First-principles data

Calculations on orthorhombic ScLa₃S₄ [Cmmm, No. 65] with DFT-PBEsol yield a bulk modulus of 92 GPa.